Calculated properties

1. monoclinic HfO2(-111) hydroxylated to 2.3 terminal OH/nm² and 2.3 bridging OH/nm², reaction OH* + NH3 → NH2* + H2O (surface group's replacement), cell area 1.31 nm²: r2SCAN+rVV10 length of the new Hf-N bond in the product 2.07 Å